With DFT (r2SCAN), we obtain for AgMgF5 (space group Imma) a volume of 15.8 Å³ per atom.
With r2SCAN+rVV10, we obtain for Sc2Sb (space group P4/nmm) a formation energy of -0.92 eV per atom.
Calculations on LaRh3B2 (space group No. 191) with DFT (PBEsol) yield a density of 9.73 g/cm³ and a states at Fermi level of 0.53 per eV per atom.
With r2SCAN+D3, we obtain for Mg(OH)2·H2O (space group Cc) a calculated least direct gap of 4.95 eV.
Calculations on SrCoSi2O6 (space group C2/c) with DFT (PBEsol) yield a volume of 11.4 Å³ per atom.
With DFT (PBE), we obtain for Li7CuO2(O2)4 (space group No. 12) a density of 2.78 g/cm³, an energy above competing phases of 44 meV/atom, a cohesive energy of 3.72 eV/atom and a states at Fermi level of 0.14 per eV per atom.
With DFT (PBE), we obtain for Mo2ZnN (space group No. 63) a density of 8.89 g/cm³, an energy above competing phases of 92 meV/atom, a cohesive energy of 4.87 eV/atom and a states at Fermi level of 0.60 per eV per atom.
With r2SCAN+rVV10, we obtain for AgNdSe2 (space group No. 113) (remark: 4f moments left out) a net magnetic moment of 0.00 μB per atom.
Calculations on LiInSe2 (space group No. 21) (without spin polarization) with DFT (r2SCAN) yield a density of 4.44 g/cm³ and a cohesive energy of 3.31 eV/atom. In the lab, LiInSe2 (orthorhombic, Pna21) shows a density of 4.47 g/cm³.
Calculations on Ba3Lu4O9 (space group No. 155) with DFT (PBE) yield a net magnetic moment of 0.00 μB per atom.
With G0W0 with the Bethe-Salpeter equation (from r2SCAN), we obtain for Ca2WPN5 (space group P2) (remark: estimated for the indirect exciton, with the direct one at 3.14 eV) a calculated optical gap by G0W0 and the Bethe-Salpeter equation of 2.91 eV.
Calculations on Ti2NbInB4 (space group No. 156) (without spin polarization) with DFT (PBE) yield a calculated band gap of 0.00 eV.